Relaxed structures from a DFT study of an In dangling bond (backed by two P and one O) near the interface of Al2O3 on In-terminated InP(001)

They can include metastable forms and reference structures, such as a clean host or a free molecule. Learned potentials proposed many of the starting structures, and made any amorphous part.

A reaction's end (Al58ClH2In56O98P48, net moment 1 μB), relaxed in r2SCAN under constraints:
263
Lattice="11.8136 0 0 0 11.8136 0 0.3338 0.4991 31.6408" pbc="T T T"
O 7.909 10.92 0.038
In 9.059 3.055 0.204
In 11.319 6.492 0.236
In 6.029 0.138 0.323
In 2.568 4.256 0.418
In 2.95 9.128 1
In 8.889 9.35 0.962
H 2.496 2.262 1.397
P 4.558 5.087 1.624
P 7.464 1.769 1.721
P 10.277 4.723 1.745
P 7.285 7.612 1.808
P 1.366 1.58 1.94
P 1.333 7.465 1.851
P 10.669 10.862 1.879
P 4.575 10.683 2.016
In 5.886 3.3 3.05
In 8.986 0.373 3.253
In 11.803 3.327 3.284
In 8.786 6.187 3.273
In 11.832 9.164 3.337
In 3.001 6.203 3.368
In 5.998 9.109 3.412
In 2.993 0.262 3.45
P 4.514 1.847 4.711
P 7.327 4.682 4.719
P 10.337 7.638 4.744
P 10.381 1.843 4.799
P 1.521 4.704 4.792
P 4.438 7.695 4.846
P 7.508 10.676 4.755
P 1.525 10.568 4.859
In 5.982 0.327 6.194
In 11.845 0.306 6.242
In 3.014 3.231 6.25
In 8.846 3.275 6.235
In 5.935 6.174 6.248
In 11.835 6.204 6.238
In 8.913 9.153 6.236
In 2.998 9.149 6.353
P 1.532 1.759 7.717
P 7.424 1.773 7.731
P 4.467 4.708 7.733
P 10.356 4.724 7.709
P 7.422 7.674 7.7
P 10.383 10.624 7.715
P 4.511 10.669 7.718
P 1.498 7.65 7.752
In 3.006 0.29 9.203
In 8.906 0.28 9.189
In 5.951 3.245 9.206
In 11.845 3.235 9.173
In 2.99 6.173 9.201
In 8.902 6.212 9.186
In 11.84 9.148 9.203
In 5.956 9.152 9.184
P 10.396 1.744 10.663
P 4.476 1.769 10.675
P 1.494 4.719 10.661
P 7.439 4.731 10.662
P 4.492 7.641 10.652
P 10.387 7.656 10.682
P 1.506 10.627 10.662
P 7.44 10.608 10.665
In 5.985 0.301 12.125
In 2.977 3.248 12.116
In 8.933 3.255 12.111
In 2.964 9.095 12.078
In 8.902 9.121 12.144
In 11.849 0.265 12.178
In 5.979 6.193 12.164
In 11.852 6.176 12.177
P 4.467 10.57 13.481
P 1.496 1.81 13.606
P 7.467 1.8 13.58
P 4.478 4.692 13.595
P 1.517 7.67 13.637
P 10.346 10.587 13.64
P 10.398 4.673 13.654
P 7.495 7.619 13.663
In 3.031 0.27 14.91
In 5.987 9.2 14.979
In 8.916 0.334 15.088
In 5.94 3.206 15.075
In 2.997 6.148 15.061
In 11.765 9.054 15.133
In 11.838 3.215 15.195
In 8.949 6.101 15.189
P 4.645 1.485 16.439
P 4.613 7.607 16.444
P 1.419 10.756 16.373
P 7.287 10.785 16.476
P 7.429 4.588 16.645
P 1.567 4.719 16.598
P 10.412 1.666 16.68
P 10.498 7.466 16.749
In 2.973 9.133 17.453
In 8.823 9.133 17.547
In 3.041 2.938 17.637
In 6.317 6.444 17.961
In 0.327 0.417 18.195
In 8.842 3.005 18.184
O 1.494 7.955 18.358
In 6.042 0.35 18.453
In 0.477 6.168 18.472
O 7.295 8.118 18.594
O 1.51 2.019 18.763
O 7.79 1.39 19.128
O 4.431 3.3 19.136
H 9.596 4.101 19.291
O 2.656 10.149 19.314
O 8.611 10.238 19.37
O 4.297 0.66 19.731
O 3.353 5.971 19.66
Al 1.3 8.994 19.75
O 5.613 10.23 19.81
O 0.691 4.579 19.9
Al 7.123 9.293 19.923
Al 4.576 4.804 19.983
O 6.048 5.811 19.955
O 11.398 9.317 19.985
O 11.539 11.761 20.118
Al 1.098 2.897 20.222
Al 10.092 10.642 20.332
Al 3.962 10.828 20.324
O 11.71 6.92 20.621
Al 4.352 2.21 20.72
Al 7.948 1.383 20.938
O 11.378 2.445 20.965
O 6.228 2.138 21.093
Al 3.059 6.784 21.139
O 2.243 8.305 21.098
O 2.569 2.903 21.213
O 9.512 0.423 21.337
Al 0.422 5.468 21.39
O 7.134 8.211 21.373
Al 6.172 6.693 21.531
Al 10.941 8.313 21.494
O 4.729 3.982 21.564
O 9.546 9.529 21.616
O 8.505 3.03 21.67
Al 11.342 0.793 21.824
O 3.17 10.608 21.995
Al 10.231 3.231 22.101
Al 6.662 3.636 22.096
O 2.085 5.62 22.128
O 4.511 6.885 22.137
O 7.271 11.9 22.091
O 4.245 1.14 22.305
O 10.901 4.853 22.386
O 1.222 0.863 22.534
O 6.886 5.398 22.523
Al 3.033 4.038 22.578
O 9.84 7.354 22.625
Al 2.134 9.221 22.635
Al 8.44 8.531 22.669
O 0.313 9.03 22.671
Al 5.923 1.027 22.762
Al 8.908 11.468 22.997
Al 2.839 12.103 22.977
O 10.803 11.433 23.242
O 10.949 2.225 23.384
O 6.455 2.632 23.54
Al 10.221 5.983 23.637
O 1.574 3.686 23.753
O 2.846 8.057 23.797
Al 1.03 1.991 23.95
O 4.106 4.709 23.852
O 8.486 9.936 23.856
Al 3.773 6.517 23.966
O 7.563 7.644 23.994
Al 11.735 10.179 23.988
O 8.751 1.088 24.118
Al 7.211 5.949 24.215
O 1.749 10.285 24.249
O 8.899 5.123 24.389
O 2.761 1.203 24.518
O 6.086 12.19 24.517
O 11.69 6.299 24.601
Al 7.246 1.693 24.783
Al 1.16 5.047 24.887
O 5.257 6.757 24.885
Al 10.258 1.56 25.029
Al 2.363 8.93 25.268
Al 8.122 8.886 25.273
O 12.038 1.37 25.385
Al 4.994 4.561 25.38
O 6.752 4.707 25.392
O 2.595 5.893 25.419
O 10.952 9.489 25.405
O 6.302 9.483 25.544
O 9.404 7.506 25.729
Al 8.489 4.058 25.835
O 10.178 3.247 25.903
Al 11.333 7.704 25.875
Al 3.658 1.362 26.047
Al 6.007 11.166 25.964
O 4.57 2.94 26.086
Al 5.357 8.095 26.067
O 7.765 2.441 26.242
O 1.209 8.247 26.388
O 3.689 8.689 26.385
O 9.703 12.193 26.401
O 1.022 4.215 26.46
O 4.499 11.725 26.661
O 8.538 9.647 26.874
Al 10.222 10.453 26.869
Al 0.719 0.925 26.984
O 4.497 5.261 27.044
Al 11.361 3.546 27.206
Al 2.598 5.025 27.188
O 11.069 6.502 27.218
Al 9.303 6.582 27.226
O 6.544 7.383 27.228
O 12.037 11.116 27.207
O 2.358 1.408 27.291
O 6.885 11.995 27.298
O 8.696 4.948 27.38
Al 8.401 1.139 27.484
Al 2.555 8.014 27.762
Al 4.836 3.555 27.86
O 11.514 1.961 28.016
O 1.875 6.357 28.156
Al 7.584 8.789 28.215
Al 5.581 6.227 28.267
O 3.101 3.737 28.419
O 10.756 9.392 28.404
O 4.869 1.946 28.497
O 4.121 7.445 28.547
Al 5.348 12.027 28.457
O 6.251 4.489 28.577
Al 12.024 6.098 28.611
O 8.796 7.414 28.639
O 5.994 9.61 28.564
O 8.814 2.517 28.676
Al 8.002 4.086 28.817
O 11.644 4.378 28.803
Al 0.345 10.353 28.767
Al 3.073 1.838 28.927
O 1.929 9.458 28.859
O 9.165 11.959 28.909
Al 10.456 1.297 29.328
O 3.654 11.85 29.277
Al 5.134 8.47 29.565
Al 9.927 8.397 29.652
O 8.365 9.461 29.746
O 11.366 7.085 29.845
O 11.673 11.728 29.834
O 6.116 7.01 29.898
Al 2.983 10.429 29.945
O 6.42 11.936 29.931
Al 8.006 11.143 29.952
O 1.761 2.102 30.148
Al 0.569 3.409 30.117
O 8.367 4.705 30.439
O 10.916 2.444 30.727
O 4.125 9.298 30.706
O 1.156 4.758 31.13
Cl 4.806 2.584 31.406
O 10.303 8.572 31.409
O 2.076 10.821 31.397
In 7.111 6.177 31.515
In 0.796 0.632 31.574

A reaction's end (Al58ClH2In56O98P48, net moment 1 μB), relaxed in r2SCAN:
263
Lattice="11.8136 0 0 0 11.8136 0 0.3338 0.4991 31.6408" pbc="T T T"
In 0.495 0.133 0.008
O 7.943 10.903 0.053
In 9.062 3.074 0.188
In 11.467 6.359 0.185
In 6.168 0.239 0.315
In 2.596 3.504 0.576
H 3.477 11.695 0.777
In 8.902 9.258 0.894
In 2.881 9.052 0.972
P 4.501 4.893 1.615
P 10.29 4.71 1.734
P 7.275 7.488 1.711
P 4.317 10.96 1.712
P 7.503 1.822 1.77
P 1.407 1.703 1.885
P 1.327 7.413 1.898
P 10.638 10.802 1.86
In 5.891 3.313 3.131
In 9.002 0.332 3.257
In 11.759 3.251 3.264
In 3.052 6.152 3.33
In 8.809 6.153 3.257
In 5.937 9.081 3.283
In 11.839 9.155 3.336
In 2.925 0.413 3.465
P 1.523 4.66 4.736
P 7.358 4.688 4.748
P 10.335 7.626 4.73
P 7.481 10.623 4.695
P 4.54 1.839 4.767
P 10.355 1.811 4.823
P 4.435 7.678 4.814
P 1.537 10.591 4.829
In 5.998 0.272 6.194
In 11.844 0.289 6.247
In 5.938 6.183 6.247
In 11.858 6.174 6.196
In 8.903 9.14 6.216
In 3.003 3.238 6.257
In 8.849 3.256 6.26
In 2.998 9.147 6.319
P 1.532 1.748 7.717
P 7.418 1.744 7.731
P 4.469 4.71 7.73
P 10.377 4.716 7.7
P 1.497 7.644 7.719
P 7.426 7.671 7.7
P 4.508 10.642 7.716
P 10.376 10.605 7.708
In 3.008 0.278 9.196
In 8.912 0.267 9.189
In 5.945 3.23 9.197
In 11.851 3.226 9.175
In 2.988 6.178 9.188
In 8.914 6.202 9.174
In 5.957 9.139 9.19
In 11.842 9.131 9.188
P 7.442 4.72 10.645
P 10.398 1.736 10.662
P 4.474 1.759 10.672
P 1.498 4.718 10.655
P 4.489 7.633 10.653
P 10.391 7.647 10.677
P 1.505 10.614 10.652
P 7.441 10.6 10.666
In 5.986 0.296 12.124
In 2.978 3.245 12.111
In 8.933 3.249 12.105
In 2.964 9.091 12.077
In 8.905 9.113 12.139
In 11.853 0.256 12.172
In 5.983 6.181 12.155
In 11.855 6.17 12.174
P 4.467 10.567 13.48
P 1.496 1.807 13.601
P 7.467 1.798 13.579
P 4.481 4.686 13.591
P 1.517 7.666 13.637
P 10.348 10.581 13.635
P 10.397 4.669 13.65
P 7.495 7.612 13.656
In 3.032 0.27 14.907
In 5.989 9.195 14.975
In 8.917 0.329 15.083
In 5.941 3.203 15.076
In 3.001 6.144 15.058
In 11.766 9.052 15.131
In 11.839 3.212 15.192
In 8.949 6.098 15.185
P 4.642 1.486 16.442
P 4.615 7.606 16.442
P 1.418 10.758 16.369
P 7.286 10.785 16.472
P 7.428 4.589 16.644
P 1.567 4.719 16.596
P 10.41 1.665 16.677
P 10.494 7.466 16.747
In 2.974 9.135 17.447
In 8.822 9.136 17.548
In 3.042 2.942 17.643
In 6.321 6.448 17.962
In 0.33 0.423 18.191
In 8.841 3.006 18.181
O 1.491 7.961 18.35
In 6.041 0.354 18.453
In 0.473 6.173 18.465
O 7.296 8.123 18.6
O 1.506 2.027 18.767
O 7.781 1.401 19.134
O 4.434 3.309 19.138
H 9.596 4.097 19.291
O 2.655 10.158 19.305
O 8.606 10.25 19.367
O 4.298 0.672 19.738
O 3.353 5.979 19.655
Al 1.295 9.004 19.739
O 5.611 10.241 19.807
O 0.682 4.587 19.899
Al 7.122 9.301 19.924
Al 4.577 4.814 19.983
O 6.052 5.819 19.958
O 11.394 9.33 19.978
O 11.535 11.774 20.116
Al 1.095 2.908 20.224
Al 10.086 10.656 20.33
Al 3.958 10.838 20.318
O 11.703 6.932 20.616
Al 4.352 2.221 20.726
Al 7.942 1.401 20.945
O 11.379 2.457 20.979
O 6.225 2.155 21.106
Al 3.054 6.794 21.132
O 2.238 8.315 21.086
O 2.57 2.917 21.21
O 9.507 0.44 21.336
Al 0.412 5.481 21.387
O 7.13 8.227 21.38
Al 6.171 6.706 21.531
Al 10.937 8.325 21.488
O 4.727 3.998 21.567
O 9.543 9.541 21.611
O 8.502 3.046 21.679
Al 11.344 0.8 21.815
O 3.163 10.624 21.985
Al 10.228 3.243 22.112
Al 6.661 3.657 22.105
O 2.078 5.632 22.122
O 4.507 6.895 22.128
O 7.27 11.924 22.109
O 4.242 1.155 22.318
O 10.891 4.87 22.388
O 1.219 0.883 22.536
O 6.885 5.42 22.536
Al 3.031 4.054 22.574
O 9.835 7.37 22.624
Al 2.13 9.235 22.619
Al 8.441 8.553 22.675
O 0.31 9.044 22.665
Al 5.92 1.049 22.779
Al 8.911 11.496 23.004
Al 2.832 12.111 22.984
O 10.806 11.451 23.228
O 10.944 2.258 23.409
O 6.452 2.657 23.553
Al 10.21 6 23.639
O 1.576 3.7 23.749
O 4.111 4.727 23.847
O 2.85 8.077 23.779
O 8.5 9.962 23.861
Al 1.02 2.009 23.952
Al 3.78 6.538 23.963
O 7.579 7.674 24.01
Al 11.735 10.198 23.979
O 8.758 1.109 24.132
Al 7.192 5.986 24.233
O 1.751 10.308 24.233
O 8.892 5.159 24.422
O 6.092 0.405 24.538
O 2.756 1.203 24.53
O 11.684 6.326 24.59
Al 7.254 1.721 24.792
Al 1.152 5.072 24.867
O 5.278 6.801 24.857
Al 10.249 1.6 25.059
Al 2.369 8.951 25.247
Al 8.142 8.919 25.285
O 12.033 1.397 25.395
Al 4.998 4.535 25.36
O 6.745 4.731 25.406
O 2.587 5.921 25.388
O 10.957 9.523 25.406
O 6.328 9.518 25.561
O 9.412 7.544 25.749
O 10.172 3.284 25.944
Al 8.478 4.096 25.874
Al 11.334 7.729 25.868
Al 6.033 11.197 25.988
Al 3.665 1.354 26.052
O 4.572 2.935 26.073
Al 5.376 8.125 26.051
O 7.768 2.472 26.249
O 9.702 0.424 26.435
O 1.021 4.24 26.445
O 1.215 8.275 26.369
O 3.701 8.714 26.356
O 4.517 11.73 26.685
O 8.558 9.68 26.895
Al 10.234 10.487 26.879
Al 0.718 0.941 26.984
O 4.487 5.277 27.003
Al 11.38 3.565 27.223
Al 2.603 5.042 27.15
O 11.077 6.503 27.2
Al 9.311 6.605 27.236
O 6.549 7.414 27.235
O 12.032 11.138 27.223
O 2.361 1.395 27.296
O 6.906 12.027 27.326
O 8.659 4.992 27.426
Al 8.401 1.214 27.534
Al 2.57 8.042 27.732
Al 4.819 3.578 27.843
O 11.518 1.975 28.026
O 1.904 6.382 28.113
Al 5.553 6.26 28.245
Al 7.625 8.813 28.241
O 3.087 3.743 28.373
O 10.784 9.402 28.42
O 4.867 1.967 28.472
O 4.138 7.489 28.515
Al 5.373 12.062 28.476
O 6.192 4.543 28.588
Al 12.064 6.106 28.57
O 6.046 9.643 28.611
O 8.683 2.598 28.737
O 8.822 7.435 28.656
O 11.68 4.396 28.814
O 1.963 9.483 28.826
Al 0.373 10.36 28.775
Al 3.074 1.861 28.916
Al 7.923 4.167 28.881
O 9.202 12.033 28.951
O 3.68 11.881 29.317
Al 10.562 1.265 29.377
Al 5.142 8.496 29.558
Al 9.985 8.381 29.67
O 11.427 7.075 29.818
O 8.43 9.488 29.77
O 6.098 7.027 29.905
Al 2.992 10.445 29.939
O 11.736 11.74 29.86
O 6.466 11.996 29.942
Al 8.041 11.167 29.957
O 1.797 2.143 30.174
Al 0.605 3.469 30.163
O 8.166 4.764 30.579
O 10.931 2.478 30.726
O 4.128 9.307 30.703
Cl 4.914 2.771 31.223
O 1.253 4.753 31.196
O 10.385 8.495 31.418
O 2.018 10.761 31.366
In 6.858 6.169 31.597

A reaction's end (Al58ClHIn56O98P48), relaxed in r2SCAN:
262
Lattice="11.8136 0 0 0 11.8136 0 0.3338 0.4991 31.6408" pbc="T T T"
In 0.523 0.155 0.03
O 7.886 10.881 0.092
In 9 3.035 0.157
In 11.452 6.352 0.182
In 6.022 0.108 0.365
In 2.586 3.504 0.57
In 8.903 9.267 0.905
In 2.948 9.103 1
P 4.508 4.872 1.6
P 7.445 1.757 1.724
P 10.275 4.666 1.703
P 1.346 7.439 1.844
P 7.307 7.496 1.762
P 1.441 1.692 1.896
P 10.651 10.801 1.852
P 4.569 10.656 2.024
In 5.906 3.28 3.112
In 8.981 0.321 3.216
In 11.752 3.223 3.257
In 8.837 6.113 3.261
In 3.034 6.153 3.287
In 0.037 9.136 3.316
In 2.993 0.33 3.385
In 5.968 9.014 3.364
P 4.539 1.807 4.733
P 1.527 4.644 4.707
P 7.363 4.659 4.737
P 10.355 7.603 4.719
P 7.504 10.584 4.687
P 10.341 1.779 4.805
P 4.429 7.629 4.82
P 1.548 10.58 4.798
In 5.997 0.247 6.164
In 11.85 0.265 6.217
In 3.004 3.206 6.22
In 5.942 6.142 6.244
In 11.871 6.15 6.184
In 8.921 9.106 6.21
In 8.851 3.23 6.251
In 2.994 9.134 6.297
P 1.53 1.728 7.694
P 7.418 1.713 7.713
P 4.463 4.675 7.713
P 10.382 4.695 7.685
P 1.505 7.623 7.706
P 7.428 7.645 7.688
P 4.512 10.62 7.696
P 10.384 10.585 7.691
In 8.914 0.243 9.175
In 3.008 0.259 9.174
In 5.945 3.201 9.181
In 11.854 3.205 9.16
In 2.992 6.154 9.175
In 8.917 6.178 9.161
In 5.958 9.118 9.174
In 11.845 9.108 9.174
P 10.398 1.717 10.647
P 1.498 4.699 10.642
P 7.44 4.696 10.629
P 4.491 7.613 10.64
P 1.506 10.596 10.635
P 4.47 1.737 10.658
P 10.391 7.627 10.664
P 7.44 10.58 10.652
In 5.985 0.278 12.111
In 2.978 3.227 12.1
In 8.932 3.23 12.093
In 5.984 6.16 12.142
In 2.964 9.073 12.063
In 8.905 9.094 12.128
In 11.854 0.238 12.159
In 11.856 6.152 12.163
P 4.464 10.552 13.47
P 1.495 1.792 13.591
P 7.463 1.782 13.569
P 4.479 4.67 13.582
P 10.394 4.654 13.639
P 7.492 7.596 13.645
P 1.516 7.652 13.627
P 10.347 10.566 13.623
In 3.031 0.257 14.9
In 3 6.131 15.05
In 5.987 9.181 14.965
In 8.915 0.313 15.071
In 5.939 3.189 15.07
In 11.764 9.039 15.123
In 11.837 3.2 15.182
In 8.948 6.086 15.177
P 4.636 1.477 16.439
P 4.611 7.594 16.436
P 1.415 10.747 16.363
P 7.28 10.775 16.463
P 7.425 4.58 16.638
P 1.562 4.709 16.589
P 10.405 1.654 16.666
P 10.491 7.456 16.741
In 2.972 9.126 17.444
In 8.818 9.128 17.541
In 3.036 2.934 17.643
In 6.319 6.439 17.959
In 0.326 0.418 18.182
In 8.836 2.995 18.173
O 1.486 7.957 18.348
In 6.034 0.348 18.451
In 0.475 6.166 18.463
O 7.29 8.117 18.594
O 1.496 2.024 18.768
O 7.771 1.397 19.132
O 4.425 3.308 19.138
H 9.597 4.08 19.284
O 2.652 10.154 19.3
O 8.599 10.247 19.356
O 4.291 0.673 19.739
O 3.339 5.977 19.654
Al 1.29 9.002 19.735
O 5.606 10.242 19.801
O 0.67 4.584 19.9
Al 7.116 9.298 19.917
Al 4.565 4.814 19.983
O 6.04 5.819 19.956
O 11.39 9.331 19.974
O 11.525 11.775 20.106
Al 1.086 2.905 20.227
Al 10.077 10.654 20.322
Al 3.951 10.839 20.316
O 11.695 6.932 20.613
Al 4.346 2.222 20.728
Al 7.932 1.404 20.944
O 11.371 2.457 20.989
O 6.217 2.16 21.106
Al 3.042 6.794 21.131
O 2.23 8.317 21.085
O 2.561 2.917 21.212
O 9.497 0.441 21.33
Al 0.4 5.481 21.388
O 7.121 8.227 21.376
Al 6.16 6.707 21.529
Al 10.93 8.325 21.485
O 4.716 4.001 21.568
O 9.534 9.536 21.6
O 8.494 3.048 21.681
Al 11.337 0.794 21.804
O 3.152 10.629 21.982
Al 10.219 3.244 22.121
Al 6.654 3.661 22.106
O 2.066 5.633 22.121
O 4.496 6.897 22.124
O 7.264 11.932 22.114
O 4.235 1.157 22.322
O 10.879 4.874 22.391
O 1.207 0.888 22.538
O 6.875 5.425 22.537
Al 3.02 4.057 22.575
O 9.827 7.372 22.622
Al 2.122 9.239 22.618
Al 8.433 8.555 22.669
O 0.302 9.044 22.663
Al 5.913 1.053 22.786
Al 8.906 11.503 23.003
Al 2.821 12.117 22.985
O 10.802 11.452 23.214
O 10.931 2.274 23.428
O 6.448 2.661 23.554
Al 10.196 6.004 23.642
O 1.565 3.705 23.752
O 4.099 4.733 23.848
O 2.841 8.084 23.78
O 8.497 9.966 23.852
Al 1 2.016 23.952
Al 3.769 6.543 23.962
O 7.571 7.682 24.007
Al 11.727 10.202 23.973
O 8.759 1.105 24.143
Al 7.174 5.996 24.236
O 1.742 10.312 24.232
O 8.879 5.168 24.433
O 6.091 0.412 24.546
O 2.744 1.208 24.531
O 11.671 6.333 24.593
Al 7.254 1.726 24.792
O 5.271 6.815 24.848
Al 1.138 5.078 24.868
Al 10.234 1.619 25.082
Al 2.358 8.954 25.25
Al 8.133 8.931 25.279
O 12.019 1.406 25.402
Al 4.983 4.54 25.363
O 6.727 4.742 25.409
O 2.571 5.931 25.384
O 10.949 9.537 25.404
O 6.322 9.532 25.555
O 9.402 7.561 25.749
Al 8.46 4.112 25.89
Al 11.321 7.739 25.87
O 10.159 3.3 25.969
Al 5.369 8.139 26.043
Al 6.037 11.21 26.002
Al 3.658 1.364 26.051
O 4.558 2.946 26.079
O 7.762 2.483 26.243
O 1.01 4.248 26.449
O 1.202 8.291 26.381
O 3.691 8.716 26.36
O 9.692 0.446 26.469
O 4.517 11.747 26.686
O 8.548 9.7 26.885
Al 10.225 10.501 26.873
Al 0.718 0.949 26.983
O 4.468 5.293 26.998
Al 2.59 5.052 27.15
Al 11.376 3.57 27.236
O 11.059 6.512 27.202
Al 9.292 6.623 27.237
O 6.529 7.427 27.233
O 12.032 11.146 27.222
O 2.356 1.411 27.294
O 6.904 12.044 27.347
O 8.619 5.022 27.437
Al 8.384 1.255 27.569
Al 2.562 8.05 27.743
Al 4.8 3.597 27.85
O 11.518 1.976 28.039
O 1.891 6.392 28.112
Al 5.527 6.288 28.25
Al 7.614 8.845 28.237
O 3.071 3.758 28.379
O 10.773 9.416 28.415
O 4.862 1.988 28.482
O 4.121 7.501 28.535
Al 5.364 12.079 28.48
O 6.141 4.583 28.621
Al 12.05 6.118 28.569
O 6.027 9.661 28.582
O 8.805 7.461 28.653
O 8.568 2.643 28.753
O 11.664 4.407 28.821
Al 0.382 10.347 28.76
Al 3.067 1.872 28.918
Al 7.869 4.219 28.902
O 1.966 9.489 28.854
O 9.2 12.09 29.006
O 3.666 11.896 29.299
Al 10.628 1.217 29.403
Al 5.137 8.527 29.552
Al 9.968 8.399 29.667
O 11.425 7.098 29.814
O 8.423 9.526 29.755
O 6.102 7.071 29.908
O 11.781 11.706 29.877
Al 2.998 10.472 29.96
Al 8.03 11.201 29.987
O 6.432 11.98 29.963
O 1.78 2.151 30.168
Al 0.589 3.476 30.167
O 8.123 4.814 30.606
O 10.926 2.466 30.724
O 4.144 9.34 30.708
O 1.243 4.756 31.199
Cl 4.831 2.638 31.276
O 10.344 8.476 31.422
O 2.108 10.84 31.425
In 6.819 6.218 31.616
